DFT results

Al2AsP (space group P-4m2) | MACE-MPA-0 (machine-learned potential) | energy of mixing from AlAs and AlP in the F-43m structure: 6.770 meV/atom